Compound, Symmetry, Theory, Calculated density [g cm⁻³], Decomposition energy ΔEd (compound minus competing phases) [meV/atom], Cohesive energy (E_coh) [eV per atom]
RbK3Pt2C4, P21/m, r2SCAN+rVV10, 4.47, 1, 4.80